Computed values

CsS4Sb2 in P-1
functional: r2SCAN+rVV10
ΔE_f: -0.65 eV/atom

ilmenite-type sodium metabismuthate
functional: Boltzmann equation in r2SCAN
relative coherence contribution to the lattice thermal conductivity at 300 K (BTE, r2SCAN): 3.95 %
max/min LTC anisotropy at 300 K (DFT-r2SCAN + BTE): 2.70
lowest directional κ_L at 300 K (r2SCAN, phonon BTE): 2.41 W/(m K)
mean ratio of phonon line width to phonon frequency at 300 K (DFT-BTE, r2SCAN): 2.13 %
isotropic average of the lattice thermal conductivity at 300 K at the r2SCAN level: 5.13 W/(m K)

InGeTe3 in R-3
functional: DFT-PBEsol
magnetic moment per atom: 0.00 μB per atom

orthorhombic magnesium silicon nitride (010) in Pna2_1
functional: DFT-r2SCAN
surface energy σ: 2.16 J/m^2

BF3Mg3O3 in P6_3/m
functional: Boltzmann equation in the hybrid HSE06
ratio of coherences' conductivity κ_C to total lattice thermal conductivity at 300 K (Boltzmann equation, HSE06): 5.38 %
max/min LTC anisotropy at 300 K (DFT-HSE06 + BTE): 2.49
lattice thermal conductivity along the least conductive direction at 300 K (BTE, HSE06): 7.50 W/(m K)
mean ratio of phonon linewidth to phonon frequency at 300 K from the Boltzmann equation with HSE06 force constants: 1.11 %
average lattice thermal conductivity at 300 K from the Boltzmann transport equation (HSE06): 11.24 W/(m K)
orientation-averaged phonon thermal conductivity at 300 K for a crystallite size of 20 nm, calculated with the HSE06 hybrid functional: 5.71 W/(m K)

chalcopyrite AgGaS2 in I-42d
functional: r2SCAN, of the electrons alone, at long wavelengths
double refraction: 0.060
n: 2.498
experiment: size of the birefringence = 0.053 (single crystal, negative uniaxial), refractive index = 2.4 (chalcopyrite, mid-infrared)

In6O12W in R-3
functional: r2SCANh
high-frequency dielectric constant: 4.52
lowest optical phonon frequency ω_opt(Γ): 94 cm^-1
highest Γ-point phonon frequency including LO–TO splitting: 838 cm^-1

InPrPt in P-62m
functional: DFT-r2SCAN
density ρ: 10.65 g/cc
energy relative to competing phases: -69 meV atom⁻¹
DOS at the Fermi level: 0.81 per eV per atom

C14 TiZn2 (11-22)
functional: DFT-r2SCAN
electron work function: 4.21 eV

Ge3Te4 in Pnma
functional: DFT-r2SCAN
magnetic moment per atom: 0.00 μB per atom

Al2Ti3 (10-11) in R-3m
functional: DFT-r2SCAN
electron work function: 4.08 eV

europous bromide (EuBr2) in Fm-3m
functional: DFT-r2SCAN
V/N: 33.1 A^3/atom